Computed values

According to rev-vdW-DF2, a 2D sheet of WSSe (#8) (3L) has a hole mass (harmonic mean over directions) of 0.938 m_e. According to GGA-PBE, BaSrHfTiO6 (#25) (remark: doubtful) has a hole mass (harmonic mean over directions) of 1.327 m_e. According to GGA-PBEsol, SnSiGeO6 (#1) (remark: doubtful) has a hole mass (harmonic mean over directions) of 3.876 m_e. According to GGA-PBE, Al2SbAs (#26) has a hole mass (harmonic mean over directions) of 0.224 m_e, a shear modulus (Hill average) of 32.55 GPa, a Young's modulus (Hill average) of 82.07 GPa, a highest zone-centre vibration of the computed cell of 338.1 cm⁻¹, a Poisson's ratio (Hill average) of 0.261 and a Vickers hardness (empirical estimate) of 4.915 GPa.